Simulation summary

B2 CoHf (space group Pm-3m)
functional: vdW-DF
remark: not the ground state; doubtful: the cell isn't fully relaxed; without LO-TO splitting
highest zone-center phonon: 166 cm⁻¹

CuPt-ordered InAlP2, -1.5% (0001) biaxial strain
functional: DFT-PBE
remark: without LO-TO splitting
highest zone-center phonon: 413 cm⁻¹

Hf3NbO8 (space group Pmm2)
functional: MACE-MPA-0 (machine-learned potential)
remark: without LO-TO splitting
highest zone-center phonon: 694 cm⁻¹

LaGaAlSb3 (space group P3m1)
functional: PET-MAD-S 1.6 (machine-learned potential)
remark: without LO-TO splitting
highest zone-center phonon: 303 cm⁻¹